First-principles data

Task: estimate the HSE06 with spin–orbit coupling result for hole transport in CaCuSb (space group P6₃/mmc).
Answer: Seebeck coefficient (1e+18 cm⁻³ doping, 900 K) 1 uV/K, Seebeck coefficient (1e+19 cm⁻³ doping, 900 K) 29 uV/K and Seebeck coefficient (1e+20 cm⁻³ doping, 900 K) 97 uV/K

Q: What does r2SCAN with spin–orbit coupling give for electrons in the conduction band of LaY₂TaO₇ (space group Cmcm)?
A: The Seebeck coefficient (1e+18 cm⁻³ doping, 900 K) is -743 uV/K, the Seebeck coefficient (1e+19 cm⁻³ doping, 900 K) is -544 uV/K, the Seebeck coefficient (1e+20 cm⁻³ doping, 900 K) is -346 uV/K and the Seebeck coefficient (1e+21 cm⁻³ doping, 900 K) is -152 uV/K.

Task: estimate the HSE06 with spin–orbit coupling result for holes in BiAlF6 (space group R-3) (remark: The holes are so heavy that they may hop rather than move in bands, which the calculation assumes).
Answer: Seebeck coefficient (1e+18 cm⁻³ doping, 900 K) 834 uV/K, Seebeck coefficient (1e+19 cm⁻³ doping, 900 K) 635 uV/K, Seebeck coefficient (1e+20 cm⁻³ doping, 900 K) 437 uV/K and Seebeck coefficient (1e+21 cm⁻³ doping, 900 K) 237 uV/K

Task: estimate the r2SCAN with spin–orbit coupling result for electrons in the conduction band of Sr₃AlAs₃ (space group Cmce).
Answer: Seebeck coefficient (1e+18 cm⁻³ doping, 900 K) -591 uV/K, Seebeck coefficient (1e+19 cm⁻³ doping, 900 K) -396 uV/K, Seebeck coefficient (1e+20 cm⁻³ doping, 900 K) -214 uV/K and Seebeck coefficient (1e+21 cm⁻³ doping, 900 K) -83 uV/K

Task: estimate the HSE06 with spin–orbit coupling result for holes in RbBrF6 (space group R-3m) (remark: The holes are so heavy that they may hop rather than move in bands, which the calculation assumes).
Answer: Seebeck coefficient (1e+18 cm⁻³ doping, 900 K) 835 uV/K, Seebeck coefficient (1e+19 cm⁻³ doping, 900 K) 637 uV/K, Seebeck coefficient (1e+20 cm⁻³ doping, 900 K) 438 uV/K and Seebeck coefficient (1e+21 cm⁻³ doping, 900 K) 238 uV/K

Q: What does r2SCAN with spin–orbit coupling give for hole transport in K₃Sb₂(NO₃)₂F₇ (space group C2/m) (remark: The holes are so heavy that they may hop rather than move in bands, which the calculation assumes)?
A: The Seebeck coefficient (1e+18 cm⁻³ doping, 900 K) is 824 uV/K, the Seebeck coefficient (1e+19 cm⁻³ doping, 900 K) is 625 uV/K, the Seebeck coefficient (1e+20 cm⁻³ doping, 900 K) is 427 uV/K and the Seebeck coefficient (1e+21 cm⁻³ doping, 900 K) is 229 uV/K.

Q: What does HSE06 with spin–orbit coupling give for hole transport in BaSnF₆ (space group R-3) (remark: The holes are so heavy that they may hop rather than move in bands, which the calculation assumes)?
A: The Seebeck coefficient (1e+18 cm⁻³ doping, 900 K) is 961 uV/K, the Seebeck coefficient (1e+19 cm⁻³ doping, 900 K) is 762 uV/K, the Seebeck coefficient (1e+20 cm⁻³ doping, 900 K) is 564 uV/K and the Seebeck coefficient (1e+21 cm⁻³ doping, 900 K) is 365 uV/K.

Task: estimate the r2SCAN with spin–orbit coupling result for electrons in the conduction band of kesterite Cu₂BeSnSe₄ (remark: The undoped crystal's own electrons and holes change the coefficient by 10 μV/K or more up to 10¹⁸ per cm³ at 600 K and up to 10¹⁹ at 900 K, and the second set's often at heavier doping and lower temperature too. Those values hang on the gap, and on giving electrons and holes the same relaxation time. r2SCAN usually makes a gap too narrow. HSE06 gives these bands a gap of 1.12 eV).
Answer: Seebeck coefficient (1e+18 cm⁻³ doping, 900 K) -195 uV/K, Seebeck coefficient (1e+19 cm⁻³ doping, 900 K) -283 uV/K, Seebeck coefficient (1e+20 cm⁻³ doping, 900 K) -184 uV/K and Seebeck coefficient (1e+21 cm⁻³ doping, 900 K) -73 uV/K

Q: What does HSE06 with spin–orbit coupling give for electrons in BaVO2(AsO4) (space group P21/c) (remark: The electrons are so heavy that they may hop rather than move in bands, which the calculation assumes)?
A: The Seebeck coefficient (1e+18 cm⁻³ doping, 900 K) is -784 uV/K, the Seebeck coefficient (1e+19 cm⁻³ doping, 900 K) is -586 uV/K, the Seebeck coefficient (1e+20 cm⁻³ doping, 900 K) is -387 uV/K and the Seebeck coefficient (1e+21 cm⁻³ doping, 900 K) is -182 uV/K.

Task: estimate the HSE06 with spin–orbit coupling result for hole transport in RbCd(CO₃)F (space group P-6m2) (remark: The holes are so heavy that they may hop rather than move in bands, which the calculation assumes).
Answer: Seebeck coefficient (1e+18 cm⁻³ doping, 900 K) 877 uV/K, Seebeck coefficient (1e+19 cm⁻³ doping, 900 K) 678 uV/K, Seebeck coefficient (1e+20 cm⁻³ doping, 900 K) 480 uV/K and Seebeck coefficient (1e+21 cm⁻³ doping, 900 K) 280 uV/K

Q: What does r2SCAN with spin–orbit coupling give for electrons in Zn2TiO4 (space group Fd-3m)?
A: The Seebeck coefficient (1e+18 cm⁻³ doping, 900 K) is -895 uV/K, the Seebeck coefficient (1e+19 cm⁻³ doping, 900 K) is -697 uV/K, the Seebeck coefficient (1e+20 cm⁻³ doping, 900 K) is -498 uV/K and the Seebeck coefficient (1e+21 cm⁻³ doping, 900 K) is -299 uV/K.

Q: What does HSE give for holes in DyAl3(BO3)4 (space group R32) (remark: The holes are so heavy that they may hop rather than move in bands, which the calculation assumes)?
A: The Seebeck coefficient (1e+18 cm⁻³ doping, 900 K) is 962 uV/K, the Seebeck coefficient (1e+19 cm⁻³ doping, 900 K) is 764 uV/K, the Seebeck coefficient (1e+20 cm⁻³ doping, 900 K) is 566 uV/K and the Seebeck coefficient (1e+21 cm⁻³ doping, 900 K) is 368 uV/K.